{"formula": "diamond-cubic Ge", "sg": "Fd-3m, no. 227", "case": "complex of substitutional carbon and the vacancy, at the measured lattice, charge -1, spin 1/2, about Cs symmetry, nucleus: Ge with 4 Ge at 2.44 to 2.48 Å, 3.55 Å from the atom with the most spin", "xc": "HSE06 hybrid DFT", "remark": "sensitive to the k-mesh; the isotropic part lacks core polarization", "principal HFCC A(⁷³Ge), smallest in magnitude [MHz]": -11.0, "⁷³Ge principal hyperfine coupling constant of intermediate magnitude [MHz]": -11.2, "largest-magnitude principal value of the ⁷³Ge hyperfine tensor [MHz]": -19.3}